Computed values

Mg3Y3PtCoAl in P-6 was studied in MACE-MPA-0 (machine-learned potential), where its lowest zone-center optical phonon frequency (negative if imaginary) equals 76.46 1/cm.
SnAsS3 in R-3 was studied in HSE06, where its theoretical band gap equals 1.51 eV.
SrMg2As2O8 in P-3 was studied in HSE06, where its theoretical band gap equals 5.60 eV.
Within r2SCAN, La2Mo2C3 in C2/m (+3% biaxial strain in the (100) plane) is found to have an a of 12.25 angstrom, a b lattice parameter of 3.586 angstrom, a c-axis length of 6.186 angstrom, a density ρ of 7.025 g/cm³, an average nearest-neighbor distance ⟨dNN⟩ of 2.229 angstrom and a shortest center-to-vertex distance in the La coordination polyhedron of 2.610 angstrom.
post-perovskite MgGeO3 in Cmcm was studied in LDA, where its orientationally averaged effective hole mass (harmonic average) equals 1.671 m_e.
Cr3Al4In4 in Cm was studied in optB88-vdW (remark: not the ground state), where its near-Fermi-level density of states (DOS, window half-width ≈ 0.4 eV) equals 0.628 states/eV per atom, its spin polarization P close to the Fermi level equals -22.14 % and its largest local spin magnetic moment μ_spin equals 2.922 Bohr magnetons.
LiGeNO in Pmmn was studied in PBEsol, where its shear modulus (VRH average) equals 112.4 GPa, its VRH Young's modulus equals 266.6 GPa, its ν (Hill average) equals 0.186, its longitudinal wave speed cL in a polycrystal equals 7.474 km/s and its transverse wave speed cT in a polycrystalline solid equals 4.642 km/s.
Within PBEsol, AuNi4 in Immm is found to have a near-Fermi-level density of states (DOS, window half-width ≈ 0.2 eV) of 1.665 states/eV per atom, a spin polarization P close to the Fermi level of -77.01 % and a largest local spin magnetic moment μ_spin of 0.613 Bohr magnetons.
Ca2Zr2N5 in P4/mmm (lattice fixed to that of Ba2Zr2N5) was studied in r2SCAN, where its near-Fermi-level density of states (DOS, window half-width ≈ 0.2 eV) equals 0.532 states/eV per atom.
C14H14Cl2N2OCd in P-1 was studied in r2SCAN+D3(BJ), where its formation energy per atom equals -0.23 eV per atom.
AuCu3-type UIn3 was studied in rVV10 (remark: not the ground state), where its near-Fermi-level density of states (DOS, window half-width ≈ 0.2 eV) equals 0.788 states/eV per atom, its average band velocity magnitude at EF equals 3.735 10⁵ m/s, its spin polarization P close to the Fermi level equals 36.95 %, its shear modulus (VRH average) equals 38.08 GPa, its VRH Young's modulus equals 94.99 GPa and its c11 equals 102.3 GPa.
Within LDA, Mg3HgSe2Te2 in Amm2 (remark: doubtful: it includes the strain energy of another functional's geometry) is found to have a formation energy per atom of -0.80 eV per atom.